When AgVF4 in #109 is calculated with r2SCAN+rVV10, the magnetic moment is 0.00 μ_B/atom. When In2GaAlO6 in P-6m2 is calculated with DFT (r2SCAN), the magnetic moment is 0.00 μ_B/atom. We ran DFT-PBE on Tl2AgI3 in R-3 and found that its magnetic moment is 0.00 μ_B/atom. We ran HSEsol on K2PdS2 in #71 and found that its magnetic moment is 0.00 μ_B/atom. We ran DFT-PBE on Ti2Co in #139 and found that its magnetic moment is 0.11 μ_B/atom. We ran hybrid DFT (HSE06) on Fr2NaAcCl6 in #225 and found that its magnetic moment is 0.00 μ_B/atom. We ran r2SCAN+U on LiNi2O4 in #91 and found that its magnetic moment is 0.14 μ_B/atom. We ran DFT (r2SCAN) on DyRhTe in #216 (remark: 4f moments left out) and found that its magnetic moment is 0.00 μ_B/atom. When BaLa2PdO5 in #127 is calculated with DFT (r2SCAN), the magnetic moment is 0.00 μ_B/atom. When YMnAsO in #129 is calculated with DFT (r2SCAN), the magnetic moment is 0.00 μ_B/atom. We ran DFT (r2SCAN) on Nb5Ir3 in P63/mcm and found that its magnetic moment is 0.00 μ_B/atom. When NdCuSb2 in #129 is calculated with r2SCAN+rVV10 (remark: 4f moments left out), the magnetic moment is 0.00 μ_B/atom. We ran r2SCAN0 on LiMgF3 in C2/m and found that its magnetic moment is 0.00 μ_B/atom. We ran r2SCAN+U on Tl2CrCl4 in Cmce (remark: the magnetic order is undecided) and found that its magnetic moment is 0.57 μ_B/atom. We ran DFT-PBE on VReF6 in #148 and found that its magnetic moment is 0.00 μ_B/atom. We ran vdW-DF-cx on TlAu3Se2 in #164 and found that its magnetic moment is 0.00 μ_B/atom. Measurements on MnFe2O4 (Fd-3m) find a saturation moment per atom of 0.714 μB (extrapolated to 0 K). When MnFe2O4 in Cmcm is calculated with r2SCAN+U, the magnetic moment is 0.00 μ_B/atom. When La2GeI2 in P-3m1 is calculated with DFT (r2SCAN), the magnetic moment is 0.00 μ_B/atom. We ran DFT (r2SCAN) on Rh3Tl4In2 in #140 and found that its magnetic moment is 0.00 μ_B/atom. We ran DFT (r2SCAN) on ZrIr3B4 in #176 and found that its magnetic moment is 0.00 μ_B/atom. When Ca4CrSe5 in #12 is calculated with r2SCAN+rVV10, the magnetic moment is 0.00 μ_B/atom. When Be2PF in #166 is calculated with DFT (r2SCAN), the magnetic moment is 0.00 μ_B/atom. When NaLi(BF4)2 in #82 is calculated with DFT (r2SCAN), the magnetic moment is 0.00 μ_B/atom. When Ti2TaTe2 in #139 is calculated with DFT-PBE, the magnetic moment is 0.00 μ_B/atom.